With PET-OMat-S (machine-learned potential), we obtain for monoclinic Sc6BiAs2Se3 (space group C2/m) a V/N of 21.7 Å^3/atom.

Calculations on rhombohedral SnZrCl6 (space group R-3) (ε = +1.6% along [0001], all other strain components zero) with HSE (remark: without LO-TO splitting) yield an ω_max(Γ) of 325 cm^-1.